Simulation summary

r²SCAN gives substitutional bismuth on the silicon site (BiSi) in beta-Si₃N₄ (net spin moment: 1 μB for charge -2, 0 μB for charge -3) (remark: it has rearranged away from the named sites; such energies were too low in their lab check) a vertical photoionization energy (electron release from charge -3) of 1.83 eV and a vertical emission energy if radiative (hole capture at charge -3) of 3.16 eV.